Computed values

Q: What does r²SCAN give for BiSrF5 (space group #15)?
A: The avg. Bader charge (Sr) is 1.75 e, the avg. Bader charge (Bi) is 2.27 e and the avg. Bader charge (F) is -0.80 e.

Q: What does r²SCAN give for Ni2PtSb6 (space group P-31m)?
A: The optical reflectivity R at 450 nm is 68 %, the optical reflectivity R at 550 nm is 67 %, the optical reflectivity R at 633 nm is 65 % and the optical reflectivity R at 650 nm is 65 %.

Q: What does r²SCAN give for Pd6In2Sb (space group P-62m)?
A: The Pd–Sb nearest-neighbor distance is 2.65 Å and the Pd–In nearest-neighbor distance is 2.67 Å.

Q: What does r²SCAN give for AlTi2O (space group #194)?
A: The imaginary part of the interband dielectric function at 0.5 eV is 31, the imaginary part of the interband dielectric function at 0.75 eV is 28, the imaginary part of the interband dielectric function at 1 eV is 23, the imaginary part of the interband dielectric function at 1.25 eV is 27, the imaginary part of the interband dielectric function at 1.5 eV is 29 and the imaginary part of the interband dielectric function at 2 eV is 24.